{"formula": "Cs₅AuAs₂", "sg": "R3̄m", "xc": "mBJ", "electron effective mass m* [mₑ]": 0.51}